Simulation summary

* WIr3 in Pm-3m, (111) surface, 6.7 Å film: r2SCAN meta-GGA mean nearest-neighbour (NN) spacing 2.671 angstrom, height difference between the highest and lowest nuclei in the film 4.340 angstrom, shortest interatomic contact 2.660 angstrom
* ZrFe6Ge6 in P6/mmm, (10-11) surface, 3.8 Å film: DFT (PBEsol) (remark: not the ground state) mean nearest-neighbour (NN) spacing 2.371 angstrom, height difference between the highest and lowest nuclei in the film 4.473 angstrom, shortest interatomic contact 2.309 angstrom
* K2PbSeTe in P21/m, (010) surface, 11.3 Å film: HSE06 hybrid DFT mean nearest-neighbour (NN) spacing 2.961 angstrom, height difference between the highest and lowest nuclei in the film 10.61 angstrom, shortest interatomic contact 2.628 angstrom
* (100) intermetallic Hf₄RuRh₃ surface in #139, slab thickness = 9.0 Å: r2SCAN meta-GGA mean nearest-neighbour (NN) spacing 2.719 angstrom, height difference between the highest and lowest nuclei in the film 6.971 angstrom, shortest interatomic contact 2.617 angstrom
* (110) intermetallic RhNi₄Al₅ surface in #123, slab thickness = 8.2 Å: r2SCAN meta-GGA mean nearest-neighbour (NN) spacing 2.438 angstrom, height difference between the highest and lowest nuclei in the film 6.385 angstrom, shortest interatomic contact 2.377 angstrom
* HfZr4C4 in I4/m, (101) surface, 11.8 Å film: r2SCAN meta-GGA mean nearest-neighbour (NN) spacing 2.206 angstrom, height difference between the highest and lowest nuclei in the film 10.75 angstrom, shortest interatomic contact 2.113 angstrom
* SrRh2Sn2 in I4/mmm, (100) surface, 6.6 Å film: r2SCAN meta-GGA mean nearest-neighbour (NN) spacing 2.721 angstrom, height difference between the highest and lowest nuclei in the film 4.721 angstrom, shortest interatomic contact 2.508 angstrom
* (112̄0) intermetallic YScAu₂Ga₂ surface in #164, slab thickness = 8.8 Å: r2SCAN meta-GGA mean nearest-neighbour (NN) spacing 2.692 angstrom, height difference between the highest and lowest nuclei in the film 7.116 angstrom, shortest interatomic contact 2.528 angstrom
* Zn₂TaN₃ (zinc tantalum nitride) in #36, (100) face, slab thickness = 9.7 Å: HSE06 hybrid DFT mean nearest-neighbour (NN) spacing 1.931 angstrom, height difference between the highest and lowest nuclei in the film 7.994 angstrom, shortest interatomic contact 1.876 angstrom
* (100) intermetallic PuAl₄ surface in #74, slab thickness = 4.4 Å: DFT (PBEsol) (remark: not the ground state) mean nearest-neighbour (NN) spacing 2.800 angstrom, height difference between the highest and lowest nuclei in the film 2.428 angstrom, shortest interatomic contact 2.743 angstrom
* (100) HfGeSe surface in #129, slab thickness = 11.1 Å: r2SCAN meta-GGA mean nearest-neighbour (NN) spacing 2.680 angstrom, height difference between the highest and lowest nuclei in the film 9.531 angstrom, shortest interatomic contact 2.603 angstrom
* (100) intermetallic Mg₄Rh₃Cu surface in #139, slab thickness = 10.9 Å: r2SCAN meta-GGA mean nearest-neighbour (NN) spacing 2.623 angstrom, height difference between the highest and lowest nuclei in the film 9.040 angstrom, shortest interatomic contact 2.559 angstrom
* (112̄0) intermetallic HoCd₂ surface in #191, slab thickness = 4.9 Å: DFT (PBEsol) mean nearest-neighbour (NN) spacing 3.044 angstrom, height difference between the highest and lowest nuclei in the film 2.808 angstrom, shortest interatomic contact 2.976 angstrom
* (010) α-Rb₂Te surface in #62, slab thickness = 11.0 Å: HSE06 hybrid DFT mean nearest-neighbour (NN) spacing 3.535 angstrom, height difference between the highest and lowest nuclei in the film 9.187 angstrom, shortest interatomic contact 3.486 angstrom
* full-Heusler HfNi2Sn in Fm-3m, (110) surface, 4.4 Å film: r2SCAN meta-GGA mean nearest-neighbour (NN) spacing 2.556 angstrom, height difference between the highest and lowest nuclei in the film 2.561 angstrom, shortest interatomic contact 2.525 angstrom
* Ca₄S₃ (calcium sulfide) in #166, (112̄0) face, slab thickness = 9.9 Å: r2SCAN meta-GGA mean nearest-neighbour (NN) spacing 2.754 angstrom, height difference between the highest and lowest nuclei in the film 7.996 angstrom, shortest interatomic contact 2.701 angstrom
* (101) intermetallic ZrRh₅Al₄ surface in #123, slab thickness = 8.7 Å: r2SCAN meta-GGA mean nearest-neighbour (NN) spacing 2.507 angstrom, height difference between the highest and lowest nuclei in the film 8.020 angstrom, shortest interatomic contact 2.428 angstrom
* (101̄0) intermetallic YScPt surface in #189, slab thickness = 12.2 Å: r2SCAN meta-GGA mean nearest-neighbour (NN) spacing 2.754 angstrom, height difference between the highest and lowest nuclei in the film 11.07 angstrom, shortest interatomic contact 2.532 angstrom
* (110) intermetallic MgHfIr₂ surface in #123, slab thickness = 11.4 Å: r2SCAN meta-GGA mean nearest-neighbour (NN) spacing 2.700 angstrom, height difference between the highest and lowest nuclei in the film 9.522 angstrom, shortest interatomic contact 2.622 angstrom
* NbAu2 in P6/mmm, (11-20) surface, 9.2 Å film: r2SCAN meta-GGA mean nearest-neighbour (NN) spacing 2.711 angstrom, height difference between the highest and lowest nuclei in the film 7.251 angstrom, shortest interatomic contact 2.647 angstrom
* (112̄0) ordered Ba₀.₅Sr₀.₅ZnSn surface in #164, slab thickness = 4.6 Å: r2SCAN meta-GGA mean nearest-neighbour (NN) spacing 2.812 angstrom, height difference between the highest and lowest nuclei in the film 2.429 angstrom, shortest interatomic contact 2.559 angstrom
* (101̄0) intermetallic Ni₃In surface in #194, slab thickness = 4.6 Å: DFT (PBEsol) mean nearest-neighbour (NN) spacing 2.392 angstrom, height difference between the highest and lowest nuclei in the film 3.241 angstrom, shortest interatomic contact 2.321 angstrom
* RaGaAs (radium gallium arsenide) in #156, (112̄0) face, slab thickness = 8.7 Å: HSE06 hybrid DFT mean nearest-neighbour (NN) spacing 2.844 angstrom, height difference between the highest and lowest nuclei in the film 6.819 angstrom, shortest interatomic contact 2.519 angstrom
* (110) intermetallic Pd₂NiAu surface in #123, slab thickness = 3.9 Å: r2SCAN meta-GGA mean nearest-neighbour (NN) spacing 2.552 angstrom